When Sr$_4$OBr$_6$ (space group P6$_3$mc, #186) is calculated with r2SCAN+rVV10 and r2SCAN, the dominant Raman mode frequency is 98 cm⁻¹, the area percentage of the strongest Raman peak is 18, the Raman scattering efficiency S of the strongest mode is 14 ×10⁻⁹ per cm per sr, the spectrally integrated Raman efficiency (all bands) is 79 ×10⁻⁹ per cm per sr and the average electronic permittivity ε$_{el}$ is 3.31.
We ran r²SCAN on BaY2PdO5 (space group P4/mbm) and found that its dominant Raman mode frequency is 700 cm⁻¹, its area percentage of the strongest Raman peak is 39, its Raman scattering efficiency S of the strongest mode is 250 ×10⁻⁹ per cm per sr, its spectrally integrated Raman efficiency (all bands) is 630 ×10⁻⁹ per cm per sr and its average electronic permittivity ε$_{el}$ is 5.05.
When La4As2O4S5 (space group P1) is calculated with r²SCAN, the dominant Raman mode frequency is 385 cm⁻¹, the area percentage of the strongest Raman peak is 9, the Raman scattering efficiency S of the strongest mode is 540 ×10⁻⁹ per cm per sr, the spectrally integrated Raman efficiency (all bands) is 6000 ×10⁻⁹ per cm per sr and the average electronic permittivity ε$_{el}$ is 5.76.
We ran r2SCAN+rVV10 and r2SCAN on β-AlCuCl$_4$ and found that its dominant Raman mode frequency is 347 cm⁻¹, its area percentage of the strongest Raman peak is 30, its Raman scattering efficiency S of the strongest mode is 120 ×10⁻⁹ per cm per sr, its spectrally integrated Raman efficiency (all bands) is 390 ×10⁻⁹ per cm per sr and its average electronic permittivity ε$_{el}$ is 3.01.
When YBiCu2O2S2 (space group P4mm) is calculated with r²SCAN, the dominant Raman mode frequency is 88 cm⁻¹, the area percentage of the strongest Raman peak is 29, the Raman scattering efficiency S of the strongest mode is 2900 ×10⁻⁹ per cm per sr, the spectrally integrated Raman efficiency (all bands) is 10000 ×10⁻⁹ per cm per sr and the average electronic permittivity ε$_{el}$ is 8.40.
When ZnCaOS (space group P6$_3$mc, #186) is calculated with r²SCAN, the dominant Raman mode frequency is 117 cm⁻¹, the area percentage of the strongest Raman peak is 19, the Raman scattering efficiency S of the strongest mode is 43 ×10⁻⁹ per cm per sr, the spectrally integrated Raman efficiency (all bands) is 220 ×10⁻⁹ per cm per sr and the average electronic permittivity ε$_{el}$ is 4.44.
We ran r²SCAN on ZnLi$_2$GeO$_4$ (space group Pc, #7) and found that its dominant Raman mode frequency is 746 cm⁻¹, its area percentage of the strongest Raman peak is 40, its Raman scattering efficiency S of the strongest mode is 82 ×10⁻⁹ per cm per sr, its spectrally integrated Raman efficiency (all bands) is 200 ×10⁻⁹ per cm per sr and its average electronic permittivity ε$_{el}$ is 3.09.
We ran r²SCAN on SnK$_2$O$_2$ (space group P2$_1$2$_1$2$_1$, #19) and found that its dominant Raman mode frequency is 569 cm⁻¹, its area percentage of the strongest Raman peak is 24, its Raman scattering efficiency S of the strongest mode is 76 ×10⁻⁹ per cm per sr, its spectrally integrated Raman efficiency (all bands) is 320 ×10⁻⁹ per cm per sr and its average electronic permittivity ε$_{el}$ is 3.51.
When CsNa$_2$Cl$_3$·2H$_2$O (space group C2/c, #15) is calculated with r²SCAN, the dominant Raman mode frequency is 3551 cm⁻¹, the area percentage of the strongest Raman peak is 31, the Raman scattering efficiency S of the strongest mode is 40 ×10⁻⁹ per cm per sr, the spectrally integrated Raman efficiency (all bands) is 130 ×10⁻⁹ per cm per sr and the average electronic permittivity ε$_{el}$ is 2.39.
We ran r²SCAN on HfTaP$_3$O$_{12}$ (space group R3c, #161) and found that its dominant Raman mode frequency is 1120 cm⁻¹, its area percentage of the strongest Raman peak is 9, its Raman scattering efficiency S of the strongest mode is 27 ×10⁻⁹ per cm per sr, its spectrally integrated Raman efficiency (all bands) is 300 ×10⁻⁹ per cm per sr and its average electronic permittivity ε$_{el}$ is 2.93.
When pyrochlore Sn$_2$Lu$_2$O$_7$ is calculated with r²SCAN, the dominant Raman mode frequency is 495 cm⁻¹, the area percentage of the strongest Raman peak is 62, the Raman scattering efficiency S of the strongest mode is 210 ×10⁻⁹ per cm per sr, the spectrally integrated Raman efficiency (all bands) is 340 ×10⁻⁹ per cm per sr and the average electronic permittivity ε$_{el}$ is 4.07.
We ran r2SCAN+rVV10 and r2SCAN on W3Se2S4 (space group P-6m2) and found that its dominant Raman mode frequency is 350 cm⁻¹, its area percentage of the strongest Raman peak is 43, its Raman scattering efficiency S of the strongest mode is 1600 ×10⁻⁹ per cm per sr, its spectrally integrated Raman efficiency (all bands) is 3600 ×10⁻⁹ per cm per sr and its average electronic permittivity ε$_{el}$ is 10.58.